Computed values

TaVO2Se2 (Cmmm)
functional: DFT-PBE
largest spin moment on one atom: 1.527 μB

VHfO4 (Cmmm)
functional: r²SCAN+rVV10
largest spin moment on one atom: 1.010 μB

MnGa2O4 (Fd-3m), -1.5% uniaxial strain along [110]
functional: DFT-PBEsol
largest spin moment on one atom: 4.331 μB
energy relative to the unstrained cell: 1.460 meV/atom
uniaxial stress, positive in tension: -2.735 GPa
measured: unstrained MnGa2O4 (cubic, Fd-3m): ordered moment 3.6 μB (for Mn, 4.2 K)

Al6NiSr2O12 (R-3)
functional: PBE+U
largest spin moment on one atom: 1.790 μB